Computed values

- SnSb2S2Te2 in R-3m, No. 166, neutral V_{Sb} defect, pure-element reservoirs, 28-atom supercell: LDA (remark: doubtful: it includes the strain energy of another functional's geometry) E_form 1.1 eV